Calculated properties

Within GGA-PBEsol, a neutral I vacancy (V_I) in Ba2CN2BrI [Cm] (28-atom cell) is found to have an average nearest-neighbor outward relaxation at the defect site of -0.120 Å and a maximum displacement of a host atom from its unrelaxed position of 0.212 Å.
Within r²SCAN, a neutral Si vacancy (V_Si) (5-fold site) in ThRuSi3 [I4mm] (25-atom cell) is found to have an average nearest-neighbor outward relaxation at the defect site of 0.150 Å and a maximum displacement of a host atom from its unrelaxed position of 0.233 Å.
Within r²SCAN+D3(BJ), a neutral Sb vacancy (site 2 of 3) in ScSb3Se6 [Cm] (30-atom cell) is found to have an average nearest-neighbor outward relaxation at the defect site of 0.030 Å and a maximum displacement of a host atom from its unrelaxed position of 0.218 Å.
A neutral Au-on-Pd antisite (Au_Pd) in PdAu [C2/m] (36-atom cell) was studied in r²SCAN, where its average nearest-neighbor outward relaxation at the defect site equals 0.017 Å and its maximum displacement of a host atom from its unrelaxed position equals 0.032 Å.
Within r²SCAN, a neutral Cu-on-Ti antisite (Cu_Ti) (6-fold site) in Ti10CuSb5 [C2] (32-atom cell) is found to have an average nearest-neighbor outward relaxation at the defect site of -0.024 Å and a maximum displacement of a host atom from its unrelaxed position of 0.074 Å.
A neutral Zn vacancy (V_Zn) (site 1 of 5) in Cd2Zn5S5Se2 [R3m] (42-atom cell) was studied in r²SCAN, where its average nearest-neighbor outward relaxation at the defect site equals 0.015 Å and its maximum displacement of a host atom from its unrelaxed position equals 0.218 Å.
A neutral In vacancy (V_In) in InGa2AlSb4 [P-42m] (32-atom cell) was studied in r²SCAN, where its average nearest-neighbor outward relaxation at the defect site equals -0.342 Å and its maximum displacement of a host atom from its unrelaxed position equals 0.363 Å.
Within r²SCAN, a neutral Ca-on-Lu antisite (Ca_Lu) in CaLu2O4 [Fd-3m] (28-atom cell) is found to have an average nearest-neighbor outward relaxation at the defect site of 0.102 Å and a maximum displacement of a host atom from its unrelaxed position of 0.125 Å.
A neutral S vacancy (site 1 of 2) in Ge7S2SeTe4 [Cm] (42-atom cell) was studied in GGA-PBEsol, where its average nearest-neighbor outward relaxation at the defect site equals -0.171 Å and its maximum displacement of a host atom from its unrelaxed position equals 0.573 Å.
Within r²SCAN, a neutral Sb vacancy in In3SbSe2 [I4/mmm] (30-atom cell) is found to have an average nearest-neighbor outward relaxation at the defect site of -0.072 Å and a maximum displacement of a host atom from its unrelaxed position of 0.461 Å.
Within GGA-PBEsol, a neutral Fe-on-P antisite (Fe_P) in Fe5GaP [P4/mmm] (28-atom cell) is found to have an average nearest-neighbor outward relaxation at the defect site of 0.044 Å and a maximum displacement of a host atom from its unrelaxed position of 0.096 Å.
A neutral Ti-on-Nb antisite (Ti_Nb) in TiNb4C4 [I4/m] (36-atom cell) was studied in r²SCAN, where its average nearest-neighbor outward relaxation at the defect site equals -0.027 Å and its maximum displacement of a host atom from its unrelaxed position equals 0.029 Å.
A neutral O vacancy (V_O) (site 1 of 3) in Gd2Si2O7 [C2/m] (33-atom cell) was studied in GGA-PBEsol, where its average nearest-neighbor outward relaxation at the defect site equals -0.295 Å and its maximum displacement of a host atom from its unrelaxed position equals 0.295 Å.
A neutral Sb vacancy (V_Sb) in BaMg2Sb2 [I4/mmm] (45-atom cell) was studied in r²SCAN, where its average nearest-neighbor outward relaxation at the defect site equals -0.036 Å and its maximum displacement of a host atom from its unrelaxed position equals 0.230 Å.
A neutral V-on-Te antisite (site 2 of 4) in WMo2VTe8 [Pmm2] (24-atom cell) was studied in r²SCAN+rVV10, where its average nearest-neighbor outward relaxation at the defect site equals 0.014 Å and its maximum displacement of a host atom from its unrelaxed position equals 0.055 Å.
Within r²SCAN, a neutral Ga-on-Y antisite (Ga_Y) in Y2PtCu4Ga3 [P-4m2] (30-atom cell) is found to have an average nearest-neighbor outward relaxation at the defect site of 0.016 Å and a maximum displacement of a host atom from its unrelaxed position of 0.269 Å.
Within HSE, a neutral Te-on-S antisite (site 1 of 3) in Zn5S3Te2 [Cm] (30-atom cell) is found to have an average nearest-neighbor outward relaxation at the defect site of 0.206 Å and a maximum displacement of a host atom from its unrelaxed position of 0.209 Å.
Within r²SCAN, a neutral Br-on-Te antisite in Sr4BiTe2Br [I4/mmm] (32-atom cell) is found to have an average nearest-neighbor outward relaxation at the defect site of 0.055 Å and a maximum displacement of a host atom from its unrelaxed position of 0.086 Å.
Within r²SCAN, a neutral Ga vacancy (V_Ga) (site 1 of 2) in In4Ga2AlP7 [Cm] (42-atom cell) is found to have an average nearest-neighbor outward relaxation at the defect site of -0.041 Å and a maximum displacement of a host atom from its unrelaxed position of 0.136 Å.
Within r²SCAN, a neutral Pt-on-Cu antisite (Pt_Cu) in NbPt5Cu2 [C2/m] (32-atom cell) is found to have an average nearest-neighbor outward relaxation at the defect site of 0.025 Å and a maximum displacement of a host atom from its unrelaxed position of 0.054 Å.
Within r²SCAN+D3(BJ), a neutral Hf-on-Zr antisite (Hf_Zr) in ordered Hf0.25Zr0.75Se2 [R-3m] (24-atom cell) is found to have an average nearest-neighbor outward relaxation at the defect site of -0.018 Å and a maximum displacement of a host atom from its unrelaxed position of 0.019 Å.
Within r²SCAN, a neutral Nb-on-vanadium antisite (Nb_V) in Nb2VAu2 [I4/mmm] (25-atom cell) is found to have an average nearest-neighbor outward relaxation at the defect site of 0.025 Å and a maximum displacement of a host atom from its unrelaxed position of 0.032 Å.
A neutral Sr vacancy (V_Sr) in Sr2IrInO6 [C2/m] (30-atom cell) was studied in r²SCAN, where its average nearest-neighbor outward relaxation at the defect site equals 0.197 Å and its maximum displacement of a host atom from its unrelaxed position equals 0.255 Å.
A neutral F vacancy (V_F) (site 6 of 6) in AuSb2F12 [P-1] (30-atom cell) was studied in rVV10, where its average nearest-neighbor outward relaxation at the defect site equals 0.306 Å and its maximum displacement of a host atom from its unrelaxed position equals 0.414 Å.
Within r²SCAN, a neutral Hf vacancy (V_Hf) in HfZr2TiN4 [C2/m] (32-atom cell) is found to have an average nearest-neighbor outward relaxation at the defect site of 0.109 Å and a maximum displacement of a host atom from its unrelaxed position of 0.174 Å.
Within r²SCAN, a neutral Ru vacancy in SrLaRu2Si2 [P4mm] (24-atom cell) is found to have an average nearest-neighbor outward relaxation at the defect site of -0.082 Å and a maximum displacement of a host atom from its unrelaxed position of 0.143 Å.
Within r²SCAN, a neutral Ga-on-Rh antisite in Mg2RhGa [P63/mmc] (32-atom cell) is found to have an average nearest-neighbor outward relaxation at the defect site of 0.067 Å and a maximum displacement of a host atom from its unrelaxed position of 0.075 Å.
Within r²SCAN, a neutral Au-on-Si antisite in V6AuSi [Pm-3] (32-atom cell) is found to have an average nearest-neighbor outward relaxation at the defect site of 0.110 Å and a maximum displacement of a host atom from its unrelaxed position of 0.124 Å.
A neutral Co-on-vanadium antisite (Co_V) in V2Co2Au [P4/mbm] (30-atom cell) was studied in r²SCAN (remark: doubtful), where its average nearest-neighbor outward relaxation at the defect site equals 0.003 Å and its maximum displacement of a host atom from its unrelaxed position equals 0.055 Å.
Within r²SCAN, a neutral La-on-Au antisite (site 1 of 3) in La2Au4GaSi3 [P-4m2] (30-atom cell) is found to have an average nearest-neighbor outward relaxation at the defect site of 0.271 Å and a maximum displacement of a host atom from its unrelaxed position of 0.278 Å.
A neutral S vacancy (site 3 of 5) in Hf2Zr2NbS10 [P-3m1] (45-atom cell) was studied in r²SCAN+D3(BJ), where its average nearest-neighbor outward relaxation at the defect site equals 0.307 Å and its maximum displacement of a host atom from its unrelaxed position equals 0.324 Å.
Within r²SCAN, a neutral Ca vacancy (V_Ca) in Ca2RhIn8 [P4/mmm] (33-atom cell) is found to have an average nearest-neighbor outward relaxation at the defect site of -0.098 Å and a maximum displacement of a host atom from its unrelaxed position of 0.141 Å.